First-principles data

compound; case; functional; remark; Hf 4f7/2 XPS peak position on a binding-energy scale zeroed at the adsorbate-free surface's vacuum level and calibrated with one measured line [eV]
surface-fluorinated (1̄11)-oriented monoclinic HfO₂ (fluorine areal density 18.3 nm⁻²); "surface Hf atom (bonded to 3 O and 4 F, and to O of the adsorbate; 2.1 Å below the adsorbate-free surface's top heavy atom) beside intact adsorbed hexafluoroacetylacetone (enol), surface coverage 0.76 nm⁻²"; PBEsol ΔSCF on r2SCAN+rVV10 geometries; "its lab check passed, but had no case like this; the surface is metastable, as it has a lower form; its calibration, in a metal, may not carry over; a bond of the surface opens; less sure for a transition metal in a compound"; 24.33